Sr6ZrO8 in Fm-3m; HSE06; lattice thermal conductivity in its best direction at 600 K by the Boltzmann equation in HSE06: 2.34 W/(m K)
Cu₂MgGeTe₄ in I4̄2m, tetragonal, temperature: 600; HSE06; lattice thermal conductivity in its best direction at 600 K by the Boltzmann equation in HSE06: 2.59 W/(m K); mean lattice thermal conductivity with one isotope of each element at 600 K by the Boltzmann equation in HSE06: 2.47 W/(m K); share of the heat-carrying phonons' scattering that is by four-phonon collisions at 600 K by the Boltzmann equation in HSE06: 28.3 %; free path beyond which half of the heat is carried at 600 K by the Boltzmann equation in HSE06: 49.0 nm; lattice thermal conductivity along a at 600 K by the Boltzmann equation in HSE06: 2.59 W/(m K); lattice thermal conductivity along b at 600 K by the Boltzmann equation in HSE06: 2.59 W/(m K)